DFT results

DFT-r2SCAN predicts that Cu3Sn4Te2I7 (P3m1) has a CBM effective mass of 0.36 m0. a calculation of effective masses (r²SCAN on HSE06's structure, without spin-orbit coupling) predicts that tetragonal Zn6SiO8 (I-42m) has a smallest principal effective mass of holes of 2.32 m0, a hole effective mass in the heaviest direction of 11.07 m0, an energy separation between the highest and second-highest valence bands at the VBM k-point of 0.00 eV, a smallest vertical gap to the next band up among states near the conduction band edge of 2.75 eV and a smallest separation ΔE_min to the next band for near-edge hole states of 0.00 eV.